Ni<sub>2</sub>Sc<sub>3</sub> in P4/mbm, #127 by r²SCAN+rVV10, from the Fermi surface → average Drude plasma frequency 2.61 eV
TbSnO3Cl in C2/m by r²SCANh → formation energy per atom -2.6 eV per atom
AsZr in Fm-3m, #225, (1 0 0) face by r²SCAN → surface energy γ 0.7 J m-2
ScSn<sub>2</sub> in Cmcm, #63 by the bands' velocities (r²SCAN, with PBEsol's spin-orbit correction) → Drude plasma frequency from r2SCAN, SOC-corrected where applicable 4.93 eV
Mn3O2F4 in P42/mnm by r²SCAN+U → B<sub>0</sub> 104 GPa
AgLaO<sub>2</sub> in R-3m, #166 by an optimally tuned hybrid (PBE-based) → tuned fraction of short-range exact exchange 22.3 %, mean-square spread of the Wannier orbital chosen for optimal tuning 1.44 Å²
IrNb<sub>5</sub> in Cmmm, #65 by r²SCAN → B<sub>0</sub> 212 GPa
AgCuHgGeTe4 in I-4, (114) surface by r²SCAN+rVV10 → surface energy γ 0.5 J m-2
PoSeY in Cmcm, #63 by r²SCAN, intrinsic part, bands filled at 300 K → collinear spin Hall conductivity from r2SCAN with spins parallel to the spin current 38 ħ/e S/cm, r2SCAN SHC 38 ħ/e S/cm
chalcopyrite-type Sb<sub>2</sub>SnZn, (1 1 4) face by r²SCAN+rVV10 (remark: may be polar) → surface energy γ 0.7 J m-2
Cu<sub>2</sub>HgS<sub>3</sub>SeSi in Pmn2<sub>1</sub>, #31 by r²SCANh, of the electrons alone, at long wavelengths → birefringence 0.147, refractive index 2.721
MgMnO<sub>3</sub> ilmenite by Boltzmann equation in r²SCAN+U (remark: without scattering by spins) → lattice thermal conductivity anisotropy κ<sub>max</sub>/κ<sub>min</sub> at room temperature (r2SCAN+U) 1.33, lattice thermal conductivity along the least conductive direction at room temperature (r2SCAN+U) 18.34 W/(m K), average lattice thermal conductivity at room temperature from the Boltzmann transport equation with r2SCAN+U 22.42 W/(m K)